DFT results

formula  symmetry  theory  result
hexagonal BN  -  r2SCAN+rVV10  ⟨q_Bader⟩(B) 2.30 e; ⟨q_Bader⟩(N) -2.30 e
Sr3Mn2GaO9  P-3m1  r2SCAN+U  ⟨q_Bader⟩(Sr) 1.63 e; ⟨q_Bader⟩(Mn) 2.02 e; ⟨q_Bader⟩(Ga) 2.05 e; ⟨q_Bader⟩(O) -1.22 e
orthorhombic As1 Ca1 Mg1 Sb1 Sr1  Cmc2₁  r2SCAN+rVV10  ⟨q_Bader⟩(Sr) 1.44 e; ⟨q_Bader⟩(Ca) 1.38 e; ⟨q_Bader⟩(Mg) 1.54 e; ⟨q_Bader⟩(Sb) -2.17 e; ⟨q_Bader⟩(As) -2.18 e
trigonal Cu1 Te1  P3̄m1  r2SCAN+rVV10  ⟨q_Bader⟩(Cu) 0.16 e; ⟨q_Bader⟩(Te) -0.16 e
HfO2  Pbca  r2SCAN  ⟨q_Bader⟩(Hf) 2.73 e; ⟨q_Bader⟩(O) -1.37 e
tetragonal La4 N5 Y1  I4  r2SCAN  ⟨q_Bader⟩(La) 1.80 e; ⟨q_Bader⟩(Y) 1.96 e; ⟨q_Bader⟩(N) -1.83 e
orthorhombic Br4 Cl3 Mn2 Rb3  Immm  r2SCAN+U+rVV10  ⟨q_Bader⟩(Rb) 0.87 e; ⟨q_Bader⟩(Mn) 1.41 e; ⟨q_Bader⟩(Br) -0.76 e; ⟨q_Bader⟩(Cl) -0.79 e
orthorhombic B2 Co1 Sc1  Pnma  r2SCAN  ⟨q_Bader⟩(Sc) 1.59 e; ⟨q_Bader⟩(Co) -0.19 e; ⟨q_Bader⟩(B) -0.70 e
cubic Eu4 O19 Re6  I23  r2SCAN  ⟨q_Bader⟩(Eu) 1.95 e; ⟨q_Bader⟩(Re) 2.38 e; ⟨q_Bader⟩(O) -1.16 e
trigonal Cr1 O6 U1 Y1  P3̄1c  r2SCAN+U  ⟨q_Bader⟩(Y) 2.33 e; ⟨q_Bader⟩(Cr) 1.87 e; ⟨q_Bader⟩(U) 2.99 e; ⟨q_Bader⟩(O) -1.20 e
tetragonal Mn3 O8 V2  I4̄  r2SCAN+U  ⟨q_Bader⟩(Mn) 1.61 e; ⟨q_Bader⟩(V) 2.27 e; ⟨q_Bader⟩(O) -1.17 e
monoclinic Pa1 Sc1 Te4  C2/m  r2SCAN+rVV10  ⟨q_Bader⟩(Sc) 1.68 e; ⟨q_Bader⟩(Pa) 1.88 e; ⟨q_Bader⟩(Te) -0.89 e
rhombohedral Br1 H1 I1 U1  R3m  r2SCAN+rVV10  ⟨q_Bader⟩(U) 1.85 e; ⟨q_Bader⟩(H) -0.61 e; ⟨q_Bader⟩(I) -0.57 e; ⟨q_Bader⟩(Br) -0.66 e
Hf6MoPd  I4/mmm  r2SCAN  ⟨q_Bader⟩(Hf) 0.48 e; ⟨q_Bader⟩(Mo) -1.26 e; ⟨q_Bader⟩(Pd) -1.62 e
orthorhombic Fe2 Ge2 Mn1  Pmma  r2SCAN  ⟨q_Bader⟩(Mn) 0.52 e; ⟨q_Bader⟩(Fe) 0.13 e; ⟨q_Bader⟩(Ge) -0.39 e
triclinic C₁₆H₁₂O₉  P1̄  r2SCAN+rVV10  ⟨q_Bader⟩(C) 0.42 e; ⟨q_Bader⟩(H) 0.37 e; ⟨q_Bader⟩(O) -1.24 e
trigonal Bi1 S2 Ti1  P3m1  r2SCAN+rVV10  ⟨q_Bader⟩(Bi) 0.44 e; ⟨q_Bader⟩(Ti) 1.75 e; ⟨q_Bader⟩(S) -1.09 e
tetragonal Cs1 Li1 S2 Zn1  I4̄m2  r2SCAN  ⟨q_Bader⟩(Cs) 0.81 e; ⟨q_Bader⟩(Li) 0.87 e; ⟨q_Bader⟩(Zn) 0.87 e; ⟨q_Bader⟩(S) -1.28 e
monoclinic Br1 Cl2 La1  P2₁/m  r2SCAN+rVV10  ⟨q_Bader⟩(La) 2.10 e; ⟨q_Bader⟩(Br) -0.66 e; ⟨q_Bader⟩(Cl) -0.72 e
Ca11Au4In9  Cmmm  r2SCAN  ⟨q_Bader⟩(Ca) 1.33 e; ⟨q_Bader⟩(Au) -1.42 e; ⟨q_Bader⟩(In) -1.00 e
rhombohedral Li3 Pa3 Se8 U1  R3̄m  r2SCAN  ⟨q_Bader⟩(Li) 0.91 e; ⟨q_Bader⟩(Pa) 1.92 e; ⟨q_Bader⟩(U) 1.81 e; ⟨q_Bader⟩(Se) -1.29 e
orthorhombic Au1 Ga2 La1  Cmcm  r2SCAN  ⟨q_Bader⟩(La) 1.47 e; ⟨q_Bader⟩(Au) -1.17 e; ⟨q_Bader⟩(Ga) -0.15 e
monoclinic La4 N2 S1 Te2  C2/m  r2SCAN+rVV10  ⟨q_Bader⟩(La) 1.81 e; ⟨q_Bader⟩(N) -1.67 e; ⟨q_Bader⟩(Te) -1.28 e; ⟨q_Bader⟩(S) -1.35 e
triclinic C₁₄H₂₈Cu₂O₂₀  P1̄  r2SCAN+rVV10  ⟨q_Bader⟩(Cu) 1.30 e; ⟨q_Bader⟩(H) 0.56 e; ⟨q_Bader⟩(C) 0.48 e; ⟨q_Bader⟩(O) -1.25 e